Simulation summary

a free-standing (110) film of 10 cation layers cut from rock salt (Fm-3m) AlN, 2×2 cell, with 2 H2O taken up on each face per 46 Å² cell by r2SCAN on r2SCAN+rVV10 geometries (remark: not checked against measurements; sensitive to the arrangement of H) => absolute vacuum-level difference between the two surfaces 0.01 eV
polar o-ZrO₂ co-doped on the cation sublattice with Y (6.25%) and Mo (3.12%), σ = 0, Zr₂₉Y₂MoO₆₄ SQS (one configuration), homogeneous P reversal through Pbcm, O anions traversing the metal planes by LDA (remark: not checked against measurements) => transition-state energy for polarization switching, relative to the initial polar state 127.4 meV per formula unit, ΔE(reversed − initial), same dopant site occupancy 1.0 meV per formula unit, P_sp (half the switching charge along c) 66.3 μC/cm2